r²SCAN+U run on La₃FeO₅ (P6₃mc) finished: largest atomic moment = 2.70 μB, magnetisation = 0.00 T, lead of parallel spins over the best other order = -8 meV per magnetic atom
DFT-r2SCAN run on URuAl (P-62m) finished: largest atomic moment = 1.90 μB, size of the spin polarisation at Fermi level = 16 %
DFT-r2SCAN run on Cs₅VP₂Br₂ (P4₂/mmc) finished: largest atomic moment = 1.34 μB, magnetisation = 0.06 T, size of the spin polarisation at Fermi level = 100 %, lead of parallel spins over the best other order = 113 meV per magnetic atom
DFT-r2SCAN run on YCo (Pm3̄m) finished: largest atomic moment = 1.44 μB, magnetisation = 0.00 T, size of the spin polarisation at Fermi level = 0.0 %, lead of parallel spins over the best other order = -19 meV per magnetic atom; vs lab value: YCo (amorphous): saturation moment per atom 0.3 μB (film, 4.2 K)